At the r2SCAN+rVV10 level, one H2O molecule in amorphous Si4O5N2 (at one cell's lowest site, centred 2.3 Å from the nearest atom of the undisturbed glass, closest contact H to O 1.82 Å, at rest) (remark: a learned potential made the glass; for the intact gas, which may also react with the glass) shows a Bader charge of the molecule of 0.01 e, a longest bond length in the molecule of 0.984 Å, a largest displacement of an atom of the glass of 0.21 Å and a strain energy of the glass of 0.63 eV.
At the r2SCAN+rVV10//rev-vdW-DF2 level, the reaction Ni(Cp)* → Ni(cyclo[CCHCHCHCH])* + H* on Al/Ni-terminated NiAl(110) precovered with 3.2 I per nm² (0.94 nm² cell) (remark: the same calculation in rev-vdW-DF2 missed its lab check on clean surfaces' barriers; the barrier may be too high, as the path starts above the reactants' lowest state; it binds differently on the clean surface) shows an energy of the transition state less that on the clean surface, both relative to the gas of -0.04 eV.
At the rev-vdW-DF2 level, the band of the antisymmetric P-H stretch of PH2 bonded to P (one mode per cell) at the reacting site after the step PH3(g) + H* → PH2* + H2(g) (at a surface P atom; with one H on each dimer) on H-covered In0.5Ga0.5P(001)-2×2 (1.3 nm² surface cell) (remark: the product may have lower forms) shows a harmonic wavenumber of 2291 cm-1.
At the LAK + Boltzmann transport with a constant mean free path level, CdPPt5 (space group No. 123) (relaxed using the r2SCAN functional) (remark: not checked against measurements) shows a transverse orbital magnetoresistance Δρ/ρ (averaged over three axes, with field times mean free path at 100 T nm) of 1.6 %, a transverse orbital magnetoresistance Δρ/ρ (averaged over three axes, with field times mean free path at 1000 T nm) of 35 %, a longitudinal orbital magnetoresistance Δρ/ρ (averaged over three axes, with field times mean free path at 100 T nm) of 0.54 % and a longitudinal orbital magnetoresistance Δρ/ρ (averaged over three axes, with field times mean free path at 1000 T nm) of 13 %.
According to HSE06 ΔSCF on r2SCAN+rVV10 geometries, a Cl atom (in Cl3Ge; bonded to Ge; one of 2 alike) of reacted GeCl4 (split into Cl3Ge (on Al and O) and Cl (on Al)) on bare α-Al2O3(0001) (coverage 0.73 per nm²) (remark: its lab check passed, but had no case like this; other products may be lower) has a core-level Cl 2p3/2 binding energy (from the vacuum level of the adsorbate-free surface, calibrated to one measured line) of 205.05 eV.
At the scalar-relativistic ωB97M-V level, an isolated pair of neutral Fe and Hf atoms (lowest electronic state found, head-on collision, by centre-of-mass energy) (remark: not checked against measurements; lacks spin-orbit coupling, which matters here) shows a distance of closest approach (at 1 eV) of 1.685 Å, a distance of closest approach (at 3 eV) of 1.571 Å, a distance of closest approach (at 10 eV) of 1.417 Å, a distance of closest approach (at 30 eV) of 1.246 Å and a distance of closest approach (at 100 eV) of 1.032 Å.
According to transition-state theory on ωB97M-V//r2SCAN+rVV10, the reaction O-[C3H9Si]* + Hf(NMe2)4 → O-Hf(NMe2)3* + [C3H9Si]NMe2 (Hf(NMe2)4 = tetrakis(dimethylamido)hafnium) at a full inhibitor layer of methoxytrimethylsilane (bound by SiMe3(OMe) + H* → SiC3H9* + CH4O; 2.5 per nm²) on a-HfO2 with an OH site density of 6.7 sites/nm² (lateral cell area 1.19 nm², under 10 Pa of gas) (remark: not checked against measurements; an unconfirmed saddle; one patch of a glass that a learned potential made; other bonds change too; with estimated vibrations) has a log10 of the net rate per site in s⁻¹, ignoring competing reactions (150 °C) of -17.6, a log10 of the net rate per site in s⁻¹, ignoring competing reactions (250 °C) of -15.8 and a log10 of the net rate per site in s⁻¹, ignoring competing reactions (350 °C) of -14.5.
According to scalar-relativistic MP2, a pair of neutral Cu and Sn atoms in vacuum (lowest-lying state found, classical elastic scattering, repulsive part of the interaction, vs. relative kinetic energy) (remark: not checked against measurements) has a momentum-transfer cross section (at 100 eV) of 4.34 Å² and a momentum-transfer cross section (at 300 eV) of 2.81 Å².
According to RPBE, H2S adsorbed on Mo(110)-(2×1)-O with 0.5 ML O in threefold hollows (coverage 0.89 × 10¹⁴ cm⁻², molecular state) (remark: at best metastable, as a reacted form is lower in r2SCAN+rVV10) has a shortest bond from adsorbate S to surface Mo of 2.74 Å.
At the r2SCAN+rVV10 level, one adsorbed Ir atom at an A-type step (square microfacet) of Ir(111) with an alternating Ir–Co step edge (remark: this method missed its lab check on barriers; the adatom is metastable, as it's lower once it enters or rearranges the surface; the added element's arrangement is assumed) shows a hopping barrier on the upper terrace of 0.344 eV, a hopping barrier along the step's foot of 1.455 eV, a barrier for descending the step by a hop, from its upper edge of 0.854 eV, a Ehrlich-Schwoebel barrier by a hop (descent saddle less terrace saddle) of 0.135 eV, a barrier for descending the step by exchange, from its upper edge of 0.179 eV and a Ehrlich-Schwoebel barrier by exchange (descent saddle less terrace saddle) of -0.541 eV.
At the HSE06-D3(BJ)//r2SCAN+rVV10 level, the reaction Hf(acac)3* + F* → HfF(acac)3(g) at the added Hf atom (originally bonded to 6 F) on HfF4(100) plus one HfF4 unit (1.52 nm² supercell) (remark: not checked against measurements; a state may be metastable; crowded by its periodic images) shows a desorption energy of the etch product of 3.44 eV.
At the rev-vdW-DF2//r2SCAN+rVV10 level, bis(ethylcyclopentadienyl)ruthenium adsorbed on a full inhibitor layer of HCOOH (bound by HCOOH + NH2* → CHO2* + NH3; 4.3 per nm²), less one molecule per cell, on a-Si3N4 surface bearing 4.3 NH2 groups and 4.3 NH groups per nm² (surface cell area 1.16 nm²) (remark: not checked against measurements; crowded by its periodic images; one patch of a glass that a learned potential made; the slab has a lower form) shows a molecular adsorption energy (negative if bound) of -0.93 eV.
According to DD-PBE0, the molecular O2 interstitial defect in low-density a-InGaZnO4 (4.75 g/cc) (void-adjacent site where it sits as triplet O2 in charge state 0, neither O bonded to a metal) (remark: a learned potential made the glass; not checked against measurements, and a related check on crystals missed; one site in one model; includes a lasting rearrangement of the glass) has an effective correlation energy U of 0.88 eV.
According to r2SCAN meta-GGA, an O atom (bonded to 1 In, 1 Ga and 1 Zn; 2.97 Å from the defect) at interstitial H (charge -1; as a hydroxyl; nearest metals Zn at 2.5 Å, Zn at 2.5 Å, Zn at 2.6 Å, Ga at 2.7 Å and In at 2.8 Å) in amorphous InGaZnO_x (In/Ga/Zn molar ratio 1/1/2) (remark: not checked against measurements; a learned potential made the glass; metals trap two of the electrons, and in HSE06 such forms are almost never as stable as charge +1; includes a lasting rearrangement of the glass; without the cell's charged background, about 0.2 eV higher per unit of positive charge; with the core hole its sign may differ) has an initial-state O 1s binding-energy shift (relative to its element's mean in the defect-free film) of -0.16 eV and an initial-state O 1s binding-energy shift (relative to the same atom without the defect) of -0.20 eV.
At the DD-r2SCAN level, substitutional N next to the C self-interstitial in cubic diamond (C) (global-minimum configuration found for each charge state) shows a transition level above valence band (0/-1) of 4.27 eV, a pressure coefficient of the transition level's height above the valence band (0/-1) of 1 meV/GPa and a pressure coefficient of the transition level's depth below the conduction band (0/-1) of 4 meV/GPa.
According to LAK on r2SCAN geometries, a Ga atom (bonded to 4 O; 2.56 Å from the defect) at an O vacancy holding one H (charge +1; as H on metal; the missing O was bonded to 1 In, 1 Ga and 1 Zn; nearest metals In at 1.8 Å, Zn at 2.5 Å, Ga at 2.6 Å, In at 3.2 Å and Zn at 3.4 Å) in amorphous InGaZnO_x (In/Ga/Zn molar ratio 1/1/4) (remark: such values missed their lab check; a learned potential made the glass) has a quadrupole coupling C_Q of ⁷¹Ga of -22.3 MHz.